Computed values

titanium disilicide (space group No. 70), Ti randomly substituted for Si, Si-site fraction 4%, overall site fraction 2.9/100 by PBEsol => root-mean-square displacement of the atoms from their lattice sites 0.06 Å, largest principal strain against the perfect crystal at equal volume (in any cell, uncertain by up to 2 points) 0.5 %